Computed values

GaTeCl in P3m1 was studied in a calculation of effective masses (r2SCAN on HSE06+D3's structure, without spin-orbit coupling), where its mean hole mass equals 0.66 mₑ, its density-of-states mass of the electrons equals 1.92 mₑ, its electron mass in the lightest direction equals 0.30 mₑ, its electron mass in the heaviest direction equals 1.57 mₑ, its electrons' distance to the next band at their edge equals 1.62 eV and its density-of-states mass of the holes equals 1.43 mₑ.
GaRhO3 in R3c was studied in r²SCAN, where its density equals 7.22 g/cm³, its energy above competing phases equals 16 meV/atom and its cohesive energy equals 4.83 eV/atom.
Within r²SCAN, Ba2LaGaO5 in Ima2 is found to have an electronic permittivity by r2SCAN of 4.06.
Within r²SCAN, Lu4Nb3O12(AsO4) in C2 is found to have an energy of formation of -3.21 eV/atom.